Computed values

At the r²SCAN level, ZrTa2Nb2 (R-3m) shows a compression modulus of 160 GPa.
According to r²SCAN, NaBaAlS3 (Pnma) has a formation enthalpy of -1.80 eV atom⁻¹.
At the r²SCAN level, Y5Ag2Si2 (Cmce) shows an average volume of yttrium atoms by Bader partitioning of 17.6 Å³, an average volume of silver atoms by Bader partitioning of 36.0 Å³ and an average volume of silicon atoms by Bader partitioning of 30.5 Å³.
According to r²SCAN, Zn2GaAl2 (C2/m) has a Ga quadrupolar coupling magnitude of 25.3 MHz, a highest ν_NQR(Ga) of 14.4 MHz, an electric field gradient (EFG) V_zz at aluminum nuclei of -1.09 ×10²¹ V/m², an EFG asymmetry parameter η at the Al site of 0.06, an Al quadrupolar coupling magnitude of 3.88 MHz and a highest ν_NQR(Al) of 1.16 MHz.